Calculated properties

ZrGaAl2 [I4/mmm]; rVV10; average volume per atom: 17.8 Å³/atom
K2InBiI5Br [P1]; GGA-PBEsol; aggregate compressional wave velocity V_P: 2.140 km s⁻¹; transverse sound velocity v_t of the polycrystalline aggregate: 0.998 km s⁻¹; Θ_D (elastic): 94.87 K